tetragonal ordered Ga0.5Al0.5Sb in P-4m2, Mg at an interstitial site (Mg_i), ordered alloy by hybrid DFT (HSE06) (remark: a further charge may be stable; a lower state may be missing; the guest may have taken a host atom's site; this method missed its lab check) → minimum stable charge state 0.00 e
indium zinc oxide (amorphous, 5 In per 1 Zn), In atom (bonded to 5 O; 3.41 Å from the defect) at interstitial H (charge -1; as a hydroxyl; nearest metals Zn at 2.2 Å, In at 2.3 Å, In at 2.6 Å, In at 2.8 Å and In at 3.4 Å) by DFT (r2SCAN) (remark: such values missed their lab check, which had only other elements; a learned potential made the glass; it may ionize in a larger cell; metals trap two of the electrons, and in HSE06 such forms are almost never as stable as charge +1) → ¹¹⁵In quadrupole coupling C_Q (eQV_zz/h) -65 MHz, electric-field-gradient (EFG) asymmetry η 0.20
isolated Co atom adsorbed at the B-type ledge of Os(0001) (triangular microfacet geometry) by RPBE (remark: the same calculation in r2SCAN+rVV10 missed its lab check on metal adatoms) → step-foot adsorption energy, E_ads = E(slab+atom) − E(slab) − E(atom) -4.122 eV
interstitial O in the Al2O3/Ge(001) interface region, 0.5 Å into the Ge from interface 2, the lower (001) face of Ge against Al2O3, bonded to 3 Ge at charge 0, bonded to 1 Al + 2 Ge at charge -2 by TASK (remark: one site in one model; includes a wider rearrangement of the stack; the defect moves or rebonds away from this site; not converged with the cell's size; its depth differs with its charge; the same calculation in HSE06 missed its lab check) → U_eff = E(q+1) + E(q−1) − 2E(q) at q = -1 0.05 eV
reaction AlI3* → AlI2* + I* on Al-terminated θ-CuAl2(001) precovered with 2.2 acac per nm², 1.83 nm² cell, acac: acetylacetonate by rev-vdW-DF2 (remark: this method missed its lab check on clean surfaces' barriers; the layer has a lower arrangement that the search missed; the surface itself rearranges; the layer rearranges into a higher form than its reference, and a lower one may exist; the clean surface's cell may differ in width; the clean surface's value is doubtful) → change in apparent activation energy relative to the clean surface, both measured from the gas phase 0.90 eV
amorphous InGaZnO4 with an amorphous HfO2 overlayer, O atom (bonded to 1 Ga at 1.85 Å, 1 Zn at 1.96 Å and 1 In at 2.15 Å; 2.6 Å from the defect's centre; 5.2 Å into the amorphous InGaZnO4 from the interface) at an O vacancy (charge 0; 6.3 Å into the amorphous InGaZnO4 from the interface) in a stack by PBEsol ΔSCF on HSE06 geometries (remark: atoms' shifts narrowly missed their lab check; one small model of the interface; includes a wider rearrangement of the stack) → O 1s binding energy shift relative to the average inside the defect-free amorphous InGaZnO4 -0.27 eV, initial-state (IS) core-level shift ΔEIS of O 1s, with the mean binding energy inside the defect-free amorphous InGaZnO4 taken as zero -0.17 eV, final-state contribution to the O 1s core-level shift relative to the mean line inside defect-free amorphous InGaZnO4 -0.10 eV
gas-phase abstraction Co(EtCp)2 + CH3 → Co(cyclo[C(CH2CH2)CHCHCHCH])(EtCp) + CH4 by transition-state theory with Eckart tunneling on r2SCAN-D4//ωB97X-D3(BJ) (remark: not checked against measurements) → decadic logarithm of the reaction rate constant in cm³ per molecule per second at 100 °C in the high-pressure limit -17.8, decadic logarithm of the reaction rate constant in cm³ per molecule per second at 200 °C in the high-pressure limit -17.0, decadic logarithm of the reaction rate constant in cm³ per molecule per second at 300 °C in the high-pressure limit -16.4, decadic logarithm of the reaction rate constant in cm³ per molecule per second at 400 °C in the high-pressure limit -15.9
amorphous Ga-Zn oxide (Ga:Zn = 1:1), O atom (bonded to 2 Ga and 1 Zn; 3.69 Å from the defect) at interstitial H (charge -1; as H on metal; nearest metals Zn at 1.6 Å, Zn at 1.8 Å, Ga at 2.8 Å, Zn at 2.9 Å and Zn at 2.9 Å) by LAK on r2SCAN geometries (remark: such values missed their lab check; a learned potential made the glass; usually not the lowest form at this charge) → ¹⁷O quadrupole coupling constant (C_Q) 3.73 MHz